With HSE06, we obtain for C on O's site next to interstitial Li in monoclinic HfO2 (space group P21/c) (charge 0, spin 1/2, on the O site with 4 Hf at a mean 2.20 Å, about C1 symmetry, nucleus: O with 3 Hf at 2.04 to 2.15 Å, 2.9 Å from the atom with the most spin) (remark: the sign means little, as η is near 1) a ¹⁷O C_Q of -0.71 MHz and a nuclear quadrupole coupling asymmetry η of 0.92.